Simulation summary

Formula  Symmetry  Case  Functional  Result  experiment
Ta5NbN6  P-62m  -  PBEsol  density of states within about 0.4 eV of the Fermi energy 0.113 states/eV per atom  -
zinc-blende Si0.5Ge0.5  -  -  PBE  atomic volume 22.0 Å³/atom  -
ordered Hf0.25Zr0.5Ti0.25N  P2/m  -  r2SCAN  shortest N nearest-neighbour distance 2.199 angstrom; distance from nitrogen to the furthest atom in its first coordination sphere 2.295 angstrom  -
2H-ScCuO2  P63/mmc  at 3 GPa  HSE06  theoretical VBM–CBM gap 3.81 eV  ScCuO2 (phase not stated) at ambient pressure: optical gap = 3.3 eV
NiCu7  Fm-3m  +2% biaxial strain in the (001) plane  EAM (force field)  energy relative to the unstrained structure 3.205 meV per atom; mean in-plane stress σ∥ (positive = tensile) 2.016 GPa  -
LiC  Immm  +1.5% uniaxial strain along [001]  PBE  distance from lithium to the furthest atom in its first coordination sphere 2.600 angstrom; average strain perpendicular to the loading direction -0.210 %  -
Pt3NiSe4  R3m  -  PBE  density of states within about 0.2 eV of the Fermi energy 0.562 states/eV per atom  -
ordered HfSn0.5Si0.5O4  I-4m2  +3% biaxial strain in the (001) plane  PBE0  theoretical min. direct gap 6.085 eV  -